Calculated properties

crystal; system; functional; remark; result
clean TiN(100); "reaction MoO2Cl* → MoO2* + Cl* (further dissociation; following MoO2Cl2 → MoO2Cl* + Cl*; the grafted Mo is bonded to one N and one Ti of the surface), 1.16 nm² simulation cell"; RPBE//r²SCAN+rVV10; "not checked against measurements; other bonds change too"; "activation energy 1.17 eV; backward reaction barrier 0.27 eV"
pseudomorphic Nb film on Al(110); 2 monolayers; r²SCAN+rVV10; -; "work function, φ 3.80 eV; shortest distance between the first layer and substrate Al atoms 2.81 Å; abs(m_s) per atom in the topmost layer, Hirshfeld partitioning 0.59 μ_B; d-band centre of the outermost atomic layer, referenced to the Fermi energy 0.70 eV"